Simulation summary

compound, system, theory, remark, "surface stress fxx (x along the 5.24 Å cell edge, tensile > 0) [N/m]", surface stress perpendicular to the 5.24 Å cell edge (tensile positive) [N/m], absolute value of the shear surface stress τxy with x parallel to the 5.24 Å lattice vector [N/m]
a free-standing (001) film of 8 cation layers cut from antipolar orthorhombic (Pbca) Hf0.5Zr0.5O2, "indexed on a 10.0 × 5.2 × 5.1 Å cell, Hf and Zr in alternate planes, bare", r2SCAN+rVV10, not checked against measurements, 0.89, 1.25, 0.00